Formula; Case; Theory; Remark; ΔG_rxn (25 °C, each gas at 1 bar) [eV]; ΔG_rxn (400 °C, each gas at 1 bar) [eV]; ΔG_rxn (900 °C, each gas at 1 bar) [eV]
a-SiCN:H with 39 at.% H (modeled as Si36N22C28H54); reaction Si-N + HF → Si-F + H-N of one molecule with one Si-N bond, one representative scissile bond of 1.73 Å making angles of 100° and 131° at N, first shells: 1 H and 3 N around the attacked Si, 3 Si around the leaving N; r2SCAN+rVV10; "this method missed its lab check on reaction energies; the glass is a bond-switching model; the attacked bond doesn't fully break"; 0.26; 0.84; 1.60
low-k organosilicate glass (SiCOH) with a 2:3 CH3:Si ratio (Si27C18O45H54 supercell); reaction Si-O + NH3 → Si-NH2 + H-O of one molecule with one Si-O bond, for cleavage of one 1.63 Å bond selected for a low transition-state energy, where the attacked Si has 4 O neighbors and the departing O has 2 Si neighbors, with an Si–O–Si angle of 126°; r2SCAN+rVV10; "this method missed its lab check on reaction energies; the glass is a bond-switching model"; 0.58; 1.16; 1.88